DFT results

## AgBC$_4$N$_4$ (P$\bar{4}$3m)
DFT-r2SCAN results
mean electron effective mass: 2.55 electron masses